{"formula": "m-ZrO2", "case": "F–Hf complex (FO–HfZr), charge +1, on the O site with 3 Zr at 2.05 to 2.16 Å, atom: F with 1 Hf at 2.15 Å, 2 Zr at 2.21 to 2.31 Å and 6 O at 2.51 to 2.78 Å, part of the defect", "xc": "r2SCAN ΔSCF", "remark": "such values missed their lab check, which had only other elements", "F 1s core-level binding energy shift relative to substitutional F on the O site in charge state +1 [eV]": 0.02, "F 1s initial-state CLS vs. F_O (q = +1) [eV]": 0.00, "final-state component of the F 1s CLS (vs. F_O with q = +1) [eV]": 0.02}
{"formula": "rhombohedral BaTiO3", "case": "Rh dopant on a Ti site (RhTi)", "xc": "hybrid DFT (HSE06)", "minimum Rh–O interatomic distance in charge state +2 [angstrom]": 1.89, "Rh off-site displacement, q = +2 [angstrom]": 0.19, "minimum Rh–O interatomic distance in charge state +1 [angstrom]": 1.86, "Rh off-site displacement, q = +1 [angstrom]": 0.17, "minimum Rh–O interatomic distance in charge state 0 [angstrom]": 1.93, "Rh off-site displacement, q = 0 [angstrom]": 0.16}
{"formula": "surface step RhCl3* → RhCl2* + Cl* on the Si-terminated (011) facet of MnP-structured RhSi (axis convention b < a < c) at 12.6 Si/nm² precoverage", "case": "lateral cell area: 1.58 nm²", "xc": "rev-vdW-DF2", "remark": "this method missed its lab check on clean surfaces' barriers; the surface itself rearranges; the layer rearranges into a higher form than its reference, and a lower one may exist; it may split as it lands; the search may have missed a lower arrangement of the layer; only an estimate, as no saddle converged", "activation energy from the adsorbed reactant [eV]": 0.38}
{"formula": "amorphous indium-zinc oxide (1:5 In:Zn)", "case": "O atom (bonded to 4 Zn; 2.91 Å from the defect) at interstitial H (charge +1; as a hydroxyl; nearest metals Zn at 2.3 Å, Zn at 2.3 Å, Zn at 2.6 Å, Zn at 2.6 Å and Zn at 2.7 Å)", "xc": "LAK on r2SCAN geometries", "remark": "such values missed their lab check; a learned potential made the glass", "electric quadrupole coupling constant C_Q of the O-17 nucleus [MHz]": -2.65}
{"formula": "a shorted capacitor of wurtzite Al0.67Sc0.33N (0001) between Mo(110) electrodes", "case": "8 cation planes thick, ordered alloy with zigzag chains of the rarer cation, bcc Mo strained to fit the film, single domain, with 1/3 F added for each outermost cation at its top interface, polarized toward the top interface, planes counted from the interface that the polarization points away from", "xc": "r2SCAN+rVV10", "remark": "not checked against measurements", "layer-resolved out-of-plane cation–anion polar shift (cation layer 7) [angstrom]": 0.50, "layer-resolved out-of-plane cation–anion polar shift (cation layer 8) [angstrom]": 0.55}
{"formula": "zinc-blende BP", "sg": "#216", "case": "W dopant on a B site (WB), electrically neutral, paramagnetic with 1 unpaired e⁻", "xc": "HSE06 (partly with r2SCAN force constants) + T-matrix and Boltzmann transport", "remark": "the same calculation in r2SCAN missed its lab check; leaves out scattering by the defect's spin or reorientation; rough, as its electronic state depends on the k-points; the force constants are rough", "defect density required to reduce the lattice thermal conductivity by 10% at 300 K [per cm³]": 8.7e+17, "defect density required to reduce the lattice thermal conductivity by 50% at 300 K [per cm³]": 1.6e+19}
{"formula": "wurtzite AlN", "sg": "P63mc", "case": "Ge on Al's site next to Y on Al's site, charge 0, spin 1/2, about C1 symmetry, nucleus: Al with 4 N at 1.87 to 1.89 Å, 3.17 Å from the atom with the most spin", "xc": "PBEsol on HSE06 geometries", "remark": "this charge is never the stable one", "²⁷Al quadrupolar coupling constant [MHz]": 1.56, "spin-up minus spin-down electron count in the atom's Voronoi cell [electrons]": 0.016}
{"formula": "hydroxylated hexagonal La2O3(0001), with 10.0 OH per nm²", "case": "reaction O-H* + O-La(C5H5)2* → (O)2La(C5H5)* + CpH (later ligand exchange; following O-H* + LaCp3 → O-La(C5H5)2* + CpH; the grafted La is bonded to one O and two OH of the surface), 1.20 nm² cell", "xc": "RPBE//r2SCAN+rVV10", "remark": "r2SCAN+rVV10 missed its lab check on barriers", "ΔE‡ [eV]": 0.93, "reverse activation energy from the adsorbed products [eV]": 0.14, "ΔE‡_overall, largest rise from any state to a subsequent one, desorption step included [eV]": 0.93}
{"formula": "bare Al(111)", "case": "Cl atom (bonded to Al of the surface; one of 2 alike) of reacted Cl2 (split into 2 × Cl (on Al)), coverage 0.91 per nm²", "xc": "PBEsol ΔSCF on r2SCAN+rVV10 geometries", "remark": "its lab check passed, but had no case like this; other products may be lower", "Cl 2p3/2 core-level binding energy relative to EF (calibrated against one experimental peak) [eV]": 198.14}
{"formula": "TaB2", "sg": "#191", "case": "O(i) migration, highest saddle point along the three-dimensional migration path, O adjacent to 2 B and 3 Ta", "xc": "DFT (r2SCAN)", "remark": "the real crystal is probably full of vacancies, unlike this ideal one", "closest O-B contact [angstrom]": 1.84, "closest O-Ta contact [angstrom]": 2.02, "separation of the oxygen atom from the closest ideal O-neighboring boron lattice site [angstrom]": 1.65, "jump length of O [angstrom]": 1.03}
{"formula": "zinc-blende SiGe", "case": "Co dopant on a Si site (CoSi), an ordered alloy, charge -1, spin 1, about Cs symmetry, nucleus: Ge with 3 Si at 2.39 to 2.41 Å and 1 Co at 2.41 Å, 2.41 Å from the atom with the most spin", "xc": "hybrid DFT (HSE06)", "remark": "rough, as it's sensitive to the k-mesh; the isotropic part lacks core polarization", "⁷³Ge A-tensor principal component with the smallest absolute value [MHz]": 14.6, "⁷³Ge A-tensor principal component (second largest in magnitude) [MHz]": 14.9, "principal ⁷³Ge HFCC of greatest magnitude [MHz]": 33.1}
{"formula": "BN", "sg": "#216", "case": "N knock-on, E_PKA = 29.7 eV, one run, T = 0 K, 184 atoms, CN = 4 (B), initial velocity ≈3° off [100] and 52° off the PKA→bonded neighbor vector, impact parameter b = 0.2 Å to N 3.6 Å ahead", "xc": "r2SCAN molecular dynamics", "potential energy relative to the perfect crystal at 2.78 fs [eV]": 5.01, "potential energy relative to the perfect crystal at 3.92 fs [eV]": 8.37, "potential energy relative to the perfect crystal at 5.13 fs [eV]": 11.58, "potential energy relative to the perfect crystal at 7.83 fs [eV]": 16.54, "potential energy relative to the perfect crystal at 12.1 fs [eV]": 20.67, "potential energy relative to the perfect crystal at 17.83 fs [eV]": 22.87}
{"formula": "Si(110), with one H on each top Si atom", "case": "etch step (*Si)(*SiH)2Si(OH) + H2O(g) + NH3(g) → (*SiH)2Si(OH)2 + *SiH + NH3(g) (H2O breaking the Si-Si back bond, with NH3 as the proton's relay), 1.25 nm² cell", "xc": "r2SCAN+rVV10", "remark": "this method missed its lab check on barriers; a higher saddle may lie on the way; the saddle covers only a later part of the step", "E_act (adsorbed reactants → TS) [eV]": 1.54, "transition-state energy relative to the separated reactants [eV]": 0.60}
{"formula": "Al/Ta(110) (single adatom, 3% biaxial tensile strain)", "xc": "transition-state theory on RPBE with r2SCAN+rVV10's prefactor", "remark": "not checked against measurements", "k_hop per path along the easiest direction (T = 25 °C) [s⁻¹]": 30000, "k_hop per path along the easiest direction (T = 100 °C) [s⁻¹]": 1.4e+06, "k_hop per path along the easiest direction (T = 250 °C) [s⁻¹]": 1e+08, "k_hop per path along the easiest direction (T = 400 °C) [s⁻¹]": 1.2e+09}
{"formula": "CuAl2", "sg": "#140", "case": "Cd diffusion by exchange with a vacancy, substituting for Al, as a complex with a vacant Al site", "xc": "PBEsol on r2SCAN geometries", "remark": "not checked against measurements", "solute–vacancy binding energy (positive = attractive) [eV]": 0.43}
{"formula": "diamond(100)-(2×1), with one H on each dimer atom", "case": "etch step (*C)2(*CH)CH + F(g) → (*C)2(*CH)C• + HF(g) (F• taking H), 1.01 nm² cell", "xc": "r2SCAN+rVV10", "ΔZPE of reaction (separated reactants → separated products) [eV]": -0.09}